crystal & symmetry & case & method & remark & result \\
\hline
BN & F-43m & Fe on B's site, charge -1, spin 2, about D2d symmetry, nucleus: N with 4 B at 1.54 to 1.57 Å, 3.98 Å from the atom with the most spin, mean of 4 alike & DD-PBE0 on HSE06 geometries & - & ¹⁴N isotropic hyperfine coupling constant 1.04 MHz; nitrogen-14 anisotropic hyperfine parameter (A∥ − a)/2 0.18 MHz; ¹⁴N NQCC -0.47 MHz; integrated spin magnetization in the atom's Voronoi volume 0.008 electrons \\
wurtzite GaN & P63mc & iron–arsenic defect pair (FeGa–AsN), charge +1, spin 2, about C3v symmetry, nucleus: N with 1 Fe at 1.91 Å and 3 Ga at 1.95 to 1.98 Å, 1.91 Å from the atom with the most spin, mean of 3 alike & DFT-HSE06 & may be spin-contaminated & ¹⁴N isotropic hyperfine coupling constant 3.77 MHz; nitrogen-14 anisotropic hyperfine parameter (A∥ − a)/2 0.78 MHz; integrated spin magnetization in the atom's Voronoi volume 0.127 electrons; Ns↑ − Ns↓ in the atom's PAW sphere 0.006 electrons; spin-up minus spin-down p occupation in the atom's PAW sphere 0.074 electrons \\
w-AlN & - & vacancy–gallium defect pair (VN–GaAl), charge -2, spin 1/2, about Cs symmetry, nucleus: N with 4 Al at 1.88 to 2.01 Å, 2.01 Å from the atom with the most spin, mean of 2 alike & r²SCAN on HSE06 geometries & in a test radical the isotropic part was over 25% off the all-electron value & ¹⁴N isotropic hyperfine coupling constant 17.9 MHz; nitrogen-14 anisotropic hyperfine parameter (A∥ − a)/2 1.42 MHz \\
beta-Si3N4 & - & substitutional scandium on the silicon site (ScSi), charge 0, spin 1/2, about Cs symmetry, nucleus: N with 2 Si at 1.74 Å and 1 Sc at 2.06 Å, with the most spin & DFT-HSE06 & - & ¹⁴N isotropic hyperfine coupling constant 22.1 MHz; nitrogen-14 anisotropic hyperfine parameter (A∥ − a)/2 33.4 MHz; ¹⁴N NQCC 4.61 MHz; quadrupolar asymmetry parameter ηQ 0.73; integrated spin magnetization in the atom's Voronoi volume 0.681 electrons; Ns↑ − Ns↓ in the atom's PAW sphere 0.017 electrons \\